Computed values

TiNb4Ge3 (I4/mcm) by PET-OMAD-S (machine-learned potential) (remark: without LO-TO splitting) → highest optical phonon frequency at Γ 329 cm⁻¹
In₈Bi₄SeS₃ (C222) by AM05 (remark: doubtful: it includes the strain energy of another functional's geometry) → enthalpy of formation -0.21 eV atom⁻¹
Cs₂PbBrI₃ (Immm) by r2SCAN → conduction-band effective mass 0.22 m0
BaCo₂B₂ (I4/mmm), (100)-oriented surface, 12.6 Å slab by HSE12 → computed energy band gap 0.00 eV
Y₃Rh₃In₂ (P6₃/mcm), Ag(In) center, site fraction 1/8 by HSE06 → density of electronic states g(E) within roughly 0.4 eV on either side of the Fermi level 0.511 states/eV per atom
VW₂CN₂ (P6̄m2) by PBEsol → enthalpy of formation -0.71 eV atom⁻¹
AgCuNiSn (P2₁/m) by HSE06 → density of electronic states g(E) within roughly 0.2 eV on either side of the Fermi level 0.294 states/eV per atom
CaMgGa₃ (I4̄m2), (100)-oriented surface, 8.5 Å slab by PBEsol → surface energy per unit area 0.93 J m⁻²
Cr₂Al₃ (P4₁32) by PBEsol (remark: without LO-TO splitting) → highest optical phonon frequency at Γ 381 cm⁻¹
RhNi₃ (I4/mmm), (100)-oriented surface, 5.3 Å slab by HSEsol (remark: doubtful: it includes the strain energy of another functional's geometry) → surface energy per unit area 2.13 J m⁻²
Y₇Pd₂Se₂ (Imm2), (010)-oriented surface, 7.6 Å slab by r2SCAN → avg. NN distance rNN 2.800 Å, slab thickness between the outermost nuclei 6.154 Å, separation of the closest pair of atoms 2.695 Å
Pt₂Sn₃ (R3̄c), Pb(Sn) center, site fraction 1/18 by HSE06 → ΔE_sub 0.47 eV